Computed values

DFT-r2SCAN gives Si on Ga's site with added H near the interface of Al2O3 on GaN(0001) (distance from interface 1 3.5 Å, within GaN, (0001) Ga-face in contact with Al2O3) (remark: one site in one model; the passivant doesn't stay bonded at the defect; not checked against measurements) an E_b(H) at constant q = +1 (vs. free H atom, E_b > 0 means bound) of -0.45 eV. DFT-r2SCAN predicts that the nitrogen-vacancy–hydrogen complex near the interface of Si3N4-capped polar Al0.25Ga0.75N (a-Si3N4/Al0.25Ga0.75N(000-1) N-face, interface 2, 1.4 Å into the a-Si3N4) (remark: one site in one model; the passivant doesn't stay bonded at the defect; its depth differs with its charge; not checked against measurements) has an E_bind(H) (relative to the isolated atom, ε_F at the VBM of Al0.25Ga0.75N, positive if exothermic) of 5.28 eV and a binding energy with respect to free atomic hydrogen for a mid-gap Fermi level in Al0.25Ga0.75N (positive means favourable) of 3.83 eV.